DFT results

When K₄GeSi₂Te₆ (C2) is calculated with DD-r2SCANH with spin-orbit coupling, the calculated band gap is 2.47 eV.